First-principles data

C13H15NO4 (space group P-1) by r2SCAN+rVV10 -> field gradient Vzz (N) -6.94 ×10²¹ V/m², field gradient's asymmetry (N) 0.38, quadrupole coupling size (N) 3.43 MHz, highest NQR line (N) 2.90 MHz
NaPb2MoF8 (space group P2/m) by r2SCAN+U -> volume 16 Å³/atom